Calculated properties

rhombohedral Al5BHf3 (space group R32)
functional: r2SCAN
E_form: -0.2 eV per atom

tetragonal K2RbSe4Ta (space group I-42m)
functional: GW (G0W0@HSE06)
calculated band gap E_g: 4.2 eV

tetragonal AlAsGa4N4 (space group I-4m2)
functional: HSE06
remark: without LO-TO splitting
ω_max(Γ): 688 cm^-1

isoferroplatinum (FePt3), under uniaxial strain of -1.5% in the [110] direction
functional: PBEsol
remark: not the ground state
lowest optical phonon frequency at Γ (imaginary shown as negative): 106.7 cm^-1